Calculated properties

Compound  System  Method  Remark  Result
amorphous SiO2 with 4.1 OH/nm²  band of the O-H stretch of hydrogen-bonded OH bonded to Si (one mode per cell) at the reacting site before the step O-H* + (O)2MoCl3* → (O)3MoCl2* + HCl (earlier: MoCl5 binds at O-H and loses Cl as HCl, then the grafted group loses Cl as HCl to another O-H), cell area 1.5 nm²  r2SCAN+rVV10  such values missed their lab check in r2SCAN+rVV10; one small patch, and a learned potential made the glass; noisy force constants; rough for a hydrogen-bonded group  fundamental frequency in the Morse oscillator model 3413 cm-1
wurtzite AlN  Sc–Zr complex (Sc_Al–Zr_Al), charge 0, spin 1/2, about C1 symmetry, nucleus: Sc with 4 N at 2.05 to 2.10 Å, part of the defect, 3.02 Å from the atom with the most spin  PBEsol on HSE06 geometries  not checked against measurements; the sign means little, as η is near 1  scandium-45 quadrupole coupling constant (QCC) 14.0 MHz
bromellite (BeO)  Au interstitial migration, path: the lowest for long-range travel within one plane, charge +1  r²SCAN  a rival form or path lies close; not checked against measurements  lowest principal value of the elastic dipole difference, saddle point minus orientation-averaged ground state (positive = expansive) -6.5 eV; intermediate principal value of the saddle-point elastic dipole tensor relative to the orientation-averaged ground state (positive = expansive) 2.3 eV; largest eigenvalue of ΔP_ij = P_ij(saddle) − ⟨P_ij(ground state)⟩ averaged over orientations (positive for lattice expansion) 12.6 eV
amorphous InGaZnO4 of low density (5.24 g/cm³)  O atom (bonded to 1 In, 1 Ga and 1 Zn; 3.12 Å from the defect) at an O vacancy with one H 3.7 Å away (charge -1; as H on metal; the missing O was bonded to 1 In and 2 Zn; the metals nearest to the vacant site are In at 1.7 Å, Zn at 1.8 Å, Zn at 1.9 Å, Zn at 2.5 Å and Zn at 3.2 Å)  r²SCAN  not checked against measurements; a learned potential made the glass; metals trap two of the electrons, and in HSE06 such forms are almost never as stable as charge +1; without the cell's charged background, about 0.2 eV higher per unit of positive charge; with the core hole its sign may differ  O 1s XPS binding energy shift (initial-state approximation) referenced to the mean of all O sites in the defect-free film -0.18 eV; O 1s binding energy shift without final-state effects, relative to the same atom in the absence of the defect 0.06 eV
amorphous oxide with a metal composition of In:Ga:Zn = 3:1:2  Ga atom (bonded to 4 O; 2.58 Å from the defect) at an O vacancy holding two H (charge +2; as one H on metal and a hydroxyl; the missing O was bonded to 1 In and 2 Zn; nearest metals Zn at 1.9 Å, Zn at 2.0 Å, In at 2.1 Å, In at 3.3 Å and Ga at 3.4 Å)  r²SCAN  such values missed their lab check; a learned potential made the glass; the sign means little, as η is near 1  NQCC C_Q for Ga-71 10.9 MHz; EFG tensor asymmetry 0.90
cubic GaP  N–vacancy complex (N_P–V_P), charge -1, atom: N with 4 Ga at 2.02 to 2.08 Å, part of the defect  PBEsol ΔSCF on r2SCAN geometries  such values missed their lab check; one k-point can split like atoms by about 0.3 eV  N 1s XPS chemical shift vs. N on the P site (q = 0) -0.51 eV
Si-terminated NiSi2(111) with one Ni atom 3.8 Å below the surface replaced by Pd  -  BEEF-vdW on rescaled rev-vdW-DF2 geometries  the same calculation in rev-vdW-DF2 missed its lab check on pure metals  substitution energy ΔE_sub (Pd source: solid Pd, Ni sink: bulk ferromagnetic Ni) 0.79 eV
near-interfacial O_i defect in an a-ZrO2/a-Al2O3 stack  1.5 Å deep in a-Al2O3 from interface 1, coordination 1 Al + 3 Zr (q = +2), 3 Al + 1 Zr (q = -2)  HSE06  one site in one model; shallow levels aren't counted; includes a wider rearrangement of the stack; the defect moves or rebonds away from this site; its depth differs with its charge  energetically favored charge state with the Fermi level at the top of the valence band of amorphous ZrO2 2 e; thermodynamically stable charge state for E_F at the a-ZrO2 CBM -2 e
a single W adatom on Cu(111) with Pb in a quarter of its top layer  -  r2SCAN+rVV10  the adatom is metastable, as it's lower once it enters or rearranges the surface; functionals disagree on its spin; the added element's arrangement is assumed  nearest-neighbor Cu distance at the lowest-energy site 2.46 angstrom; vertical adatom height in the most favourable adsorption site, referenced to the clean surface's outermost atom 0.86 angstrom; Bader charge at the lowest-energy site 0.24 e; unsigned Hirshfeld spin moment of the adatom in its ground-state adsorption site 1.83 μB
GaP (F-43m) at a substitutional In doping level of 7.7×10²⁰ cm⁻³ (Ga-site dopant fraction x = 3.12%)  neutral dopants in a periodic supercell, undoped r2SCAN lattice parameters, without SOC  HSE06 on r2SCAN geometries  this method missed its lab check  computed doping-induced band gap change between the host-like band edges -0.014 eV
Mg migration along the coincidence-lattice interface of Cu(111) with Si-terminated 3C-SiC(111)  domain-matched at 13:9 surface unit cells, 13.9° twist, SiC carrying strains of -1.4% and -1.4%  PBEsol  the same calculation in r2SCAN missed its lab check; an idealized interface  migration energy of the Mg–vacancy pair on Cu sites along [-101] 1.00 eV; migration energy of the Mg–vacancy pair on Cu sites along [1-21] 1.00 eV
amorphous In-Ga-Zn oxide (In:Ga:Zn = 2:1:2)  O atom (bonded to 1 In, 1 Ga and 1 Zn at 1.86 to 2.08 Å), defect-free, quenched sample 5  LAK on r2SCAN geometries  such values missed their lab check; a learned potential made the glass  electric quadrupole coupling constant C_Q of the O-17 nucleus 5.48 MHz
Pca2_1 HfO2 (010) slab in vacuum (2 cation layers)  c as the polar axis, 2 O removed from each side per 26 Å² cell, 2 F added for every O removed  r2SCAN on r2SCAN+rVV10 geometries  not checked against measurements; the bare film is only metastable; it may have no barrier to the lower form; only metastable  substitution energy per O replaced with 2 F, relative to the clean slab, with HF as reactant and H2O as by-product (negative if exothermic) -2.424 eV
gas-phase oxidative addition IrCp(CO) + HBr → IrHCpBr(CO)  -  ωB97X-D3(BJ)  -  entropy of activation at 298 K and 1 bar relative to the separated reactants on the triplet path -146.8 J/(mol K); ZPE term in the triplet-channel enthalpy barrier referenced to infinitely separated reactants 1.5 kJ/mol
amorphous Ga-Zn oxide (Ga:Zn = 1:5)  O atom (neighbours Ga at 1.83 Å (which has 4 O), Zn at 1.91 Å (4 O), Zn at 1.94 Å (4 O)), defect-free, quenched sample 5, 1 eV broadening, energy scale calibrated to ZnO's measured peak  r2SCAN with a full core hole  not checked against measurements; a learned potential made the glass  O K-edge absorption cross section at the 1st of 3 peaks 0.80 Mb; O K-edge absorption cross section at the 2nd of 3 peaks 1.00 Mb; photoabsorption cross-section σ at the 3rd of 3 O K-edge peaks 0.52 Mb
amorphous gallium zinc oxide with an atomic Ga:Zn ratio of 5:1  O atom (bonded to 3 Ga; 3.92 Å from the defect) at an O vacancy holding one H (charge -1; as H on metal; the missing O was bonded to 3 Ga and 1 Zn; nearest metals Ga at 1.6 Å, Ga at 1.7 Å, Ga at 2.3 Å, Zn at 2.6 Å and Ga at 3.4 Å)  r²SCAN  such values missed their lab check; a learned potential made the glass; metals trap two of the electrons  electric quadrupole coupling constant C_Q of the O-17 nucleus 5.01 MHz; EFG tensor asymmetry 0.29